First-principles data

Crystal & experimental value & Method & Aggregate compressional wave velocity VP [km s⁻¹] & vt (polycrystal) [km s⁻¹] & Debye temperature from elastic constants [K] \\
\hline
rock-salt InN & InN (P63mc): Debye temperature = 660 K (calorimetric, fit over narrow temperature range, heat capacity Debye fit) & MACE-MPA-0 (machine-learned potential) & 5.985 & 3.373 & 475.9 \\